DFT results

As1 Ga1, defect pair of a Mg dopant on a Ga site and Ga on the As site (Mg_Ga–Ga_As), minimum-energy configuration at every charge state | HSE06 hybrid DFT | change in formation energy at a hydrostatic volume change of -1.5% (charge -1, Fermi level at the valence band top): 81 meV | change in formation energy at a hydrostatic volume change of +1.5% (charge -1, Fermi level at the valence band top): -87 meV | change in formation energy at -2% biaxial strain in the (001) plane in the most favourable orientation (charge -1, Fermi level at the valence band top): -32 meV | change in formation energy at +2% biaxial strain in the (001) plane in the most favourable orientation (charge -1, Fermi level at the valence band top): -311 meV | change in formation energy at -1% strain under uniaxial stress along [110] in the most favourable orientation (charge -1, Fermi level at the valence band top): -80 meV | change in formation energy at +1% strain under uniaxial stress along [110] in the most favourable orientation (charge -1, Fermi level at the valence band top): -102 meV
rutile GeO₂ (P4₂/mnm), Sc dopant on a Ge site (Sc_Ge), minimum-energy configuration at every charge state | HSE06 hybrid DFT (remark: not checked against measurements) | change in formation energy at a hydrostatic volume change of -1.5% (charge -1, Fermi level at the valence band top): 212 meV | change in formation energy at a hydrostatic volume change of +1.5% (charge -1, Fermi level at the valence band top): -203 meV | change in formation energy at -2% biaxial strain in the (001) plane (charge -1, Fermi level at the valence band top): 342 meV | change in formation energy at +2% biaxial strain in the (001) plane (charge -1, Fermi level at the valence band top): -246 meV | change in formation energy at -1% strain under uniaxial stress along [100] (charge -1, Fermi level at the valence band top): 46 meV | change in formation energy at +1% strain under uniaxial stress along [100] (charge -1, Fermi level at the valence band top): -35 meV
Si, defect pair of an O interstitial and substitutional Au (Oᵢ–Au_Si), minimum-energy configuration at every charge state | HSE06 hybrid DFT | change in formation energy at a hydrostatic volume change of -1.5% (charge -1, Fermi level at the valence band top): 121 meV | change in formation energy at a hydrostatic volume change of +1.5% (charge -1, Fermi level at the valence band top): -120 meV | change in formation energy at -2% biaxial strain in the (001) plane in the most favourable orientation (charge -1, Fermi level at the valence band top): -76 meV | change in formation energy at +2% biaxial strain in the (001) plane in the most favourable orientation (charge -1, Fermi level at the valence band top): -542 meV | change in formation energy at -1% strain under uniaxial stress along [110] in the most favourable orientation (charge -1, Fermi level at the valence band top): -113 meV | change in formation energy at +1% strain under uniaxial stress along [110] in the most favourable orientation (charge -1, Fermi level at the valence band top): -174 meV
α-quartz SiO2 (P3221), Al on Si's site next to C on Si's site, in its lowest form at each charge | HSE06 hybrid DFT (remark: the supercell may bias an open shell's anisotropy; not checked against measurements) | change in formation energy at a hydrostatic volume change of -1.5% (charge 0): 1 meV | change in formation energy at a hydrostatic volume change of +1.5% (charge 0): 0 meV | change in formation energy at -2% biaxial strain in the (001) plane (charge 0): 22 meV | change in formation energy at +2% biaxial strain in the (001) plane (charge 0): -28 meV | change in formation energy at -1% strain under uniaxial stress along [100] in the most favourable orientation (charge 0): -28 meV | change in formation energy at +1% strain under uniaxial stress along [100] in the most favourable orientation (charge 0): -27 meV
monoclinic ZrO2 (P21/c), Cl on O's site next to Y on Zr's site, in its lowest form at each charge | HSE06 hybrid DFT (remark: the supercell may bias an open shell's anisotropy; unreliable, as a carrier is only weakly bound; not checked against measurements) | change in formation energy at a hydrostatic volume change of -1.5% (charge -1, Fermi level at the valence band top): 211 meV | change in formation energy at a hydrostatic volume change of +1.5% (charge -1, Fermi level at the valence band top): -228 meV | change in formation energy at -2% biaxial strain in the (001) plane (charge -1, Fermi level at the valence band top): 884 meV | change in formation energy at +2% biaxial strain in the (001) plane (charge -1, Fermi level at the valence band top): -727 meV | change in formation energy at -1% strain under uniaxial stress along [100] (charge -1, Fermi level at the valence band top): 84 meV | change in formation energy at +1% strain under uniaxial stress along [100] (charge -1, Fermi level at the valence band top): -93 meV
4H-SiC (P63mc), B on C's site next to vanadium (V, which isn't a vacancy) on Si's site, in its lowest form at each charge | HSE06 hybrid DFT (remark: not checked against measurements) | change in formation energy at a hydrostatic volume change of -1.5% (charge 0): 130 meV | change in formation energy at a hydrostatic volume change of +1.5% (charge 0): -129 meV | change in formation energy at -2% biaxial strain in the (001) plane (charge 0): 462 meV | change in formation energy at +2% biaxial strain in the (001) plane (charge 0): -472 meV | change in formation energy at -1% strain under uniaxial stress along [100] in the most favourable orientation (charge 0): 89 meV | change in formation energy at +1% strain under uniaxial stress along [100] in the most favourable orientation (charge 0): -96 meV
alpha-Al2O3 (R-3c), C on O's site next to La on Al's site, in its lowest form at each charge | HSE06 hybrid DFT (remark: not checked against measurements) | change in formation energy at a hydrostatic volume change of -1.5% (charge 0): 541 meV | change in formation energy at a hydrostatic volume change of +1.5% (charge 0): -533 meV | change in formation energy at -2% biaxial strain in the (001) plane (charge 0): 1224 meV | change in formation energy at +2% biaxial strain in the (001) plane (charge 0): -1152 meV | change in formation energy at -1% strain under uniaxial stress along [100] in the most favourable orientation (charge 0): 96 meV | change in formation energy at +1% strain under uniaxial stress along [100] in the most favourable orientation (charge 0): -319 meV
cubic Sc₂O₃, defect pair of a Zr dopant on a Sc site and a N dopant on an O site (Zr_Sc–N_O), minimum-energy configuration at every charge state | HSE06 hybrid DFT (remark: the supercell may bias an open shell's anisotropy; not checked against measurements) | change in formation energy at a hydrostatic volume change of -1.5% (charge +1, Fermi level at the valence band top): 72 meV | change in formation energy at a hydrostatic volume change of +1.5% (charge +1, Fermi level at the valence band top): -69 meV | change in formation energy at -2% biaxial strain in the (001) plane in the most favourable orientation (charge +1, Fermi level at the valence band top): 113 meV | change in formation energy at +2% biaxial strain in the (001) plane in the most favourable orientation (charge +1, Fermi level at the valence band top): -50 meV | change in formation energy at -1% strain under uniaxial stress along [110] in the most favourable orientation (charge +1, Fermi level at the valence band top): 25 meV | change in formation energy at +1% strain under uniaxial stress along [110] in the most favourable orientation (charge +1, Fermi level at the valence band top): -16 meV
beta-Si₃N₄, defect pair of a Ti dopant on a Si site and a Mg dopant on a Si site (Ti_Si–Mg_Si), minimum-energy configuration at every charge state | HSE06 hybrid DFT (remark: the supercell may bias an open shell's anisotropy; not checked against measurements) | change in formation energy at a hydrostatic volume change of -1.5% (charge -1, Fermi level at the valence band top): 403 meV | change in formation energy at a hydrostatic volume change of +1.5% (charge -1, Fermi level at the valence band top): -402 meV | change in formation energy at -2% biaxial strain in the (001) plane (charge -1, Fermi level at the valence band top): 646 meV | change in formation energy at +2% biaxial strain in the (001) plane (charge -1, Fermi level at the valence band top): -781 meV | change in formation energy at -1% strain under uniaxial stress along [100] in the most favourable orientation (charge -1, Fermi level at the valence band top): 75 meV | change in formation energy at +1% strain under uniaxial stress along [100] in the most favourable orientation (charge -1, Fermi level at the valence band top): -136 meV
rutile SnO2 (P42/mnm), Rh on Sn's site, in its lowest form at each charge | HSE06 hybrid DFT (remark: the supercell may bias an open shell's anisotropy; not checked against measurements) | change in formation energy at a hydrostatic volume change of -1.5% (charge +1, Fermi level at the valence band top): -117 meV | change in formation energy at a hydrostatic volume change of +1.5% (charge +1, Fermi level at the valence band top): 109 meV | change in formation energy at -2% biaxial strain in the (001) plane (charge +1, Fermi level at the valence band top): -236 meV | change in formation energy at +2% biaxial strain in the (001) plane (charge +1, Fermi level at the valence band top): 171 meV | change in formation energy at -1% strain under uniaxial stress along [100] (charge +1, Fermi level at the valence band top): -24 meV | change in formation energy at +1% strain under uniaxial stress along [100] (charge +1, Fermi level at the valence band top): 19 meV
monoclinic HfO₂, defect pair of a Ta dopant on a Hf site and a Lu dopant on a Hf site (Ta_Hf–Lu_Hf), minimum-energy configuration at every charge state | HSE06 hybrid DFT (remark: not checked against measurements) | change in formation energy at a hydrostatic volume change of -1.5% (charge 0): 25 meV | change in formation energy at a hydrostatic volume change of +1.5% (charge 0): -30 meV | change in formation energy at -2% biaxial strain in the (001) plane (charge 0): 28 meV | change in formation energy at +2% biaxial strain in the (001) plane (charge 0): -50 meV | change in formation energy at -1% strain under uniaxial stress along [100] (charge 0): 8 meV | change in formation energy at +1% strain under uniaxial stress along [100] (charge 0): -10 meV
wurtzite GaN (P63mc), Ca on Ga's site next to Ca on Ga's site, in its lowest form at each charge | HSE06 hybrid DFT (remark: not checked against measurements) | change in formation energy at a hydrostatic volume change of -1.5% (charge -1, Fermi level at the valence band top): 420 meV | change in formation energy at a hydrostatic volume change of +1.5% (charge -1, Fermi level at the valence band top): -414 meV | change in formation energy at -2% biaxial strain in the (001) plane (charge -1, Fermi level at the valence band top): 942 meV | change in formation energy at +2% biaxial strain in the (001) plane (charge -1, Fermi level at the valence band top): -1173 meV | change in formation energy at -1% strain under uniaxial stress along [100] in the most favourable orientation (charge -1, Fermi level at the valence band top): 122 meV | change in formation energy at +1% strain under uniaxial stress along [100] in the most favourable orientation (charge -1, Fermi level at the valence band top): -216 meV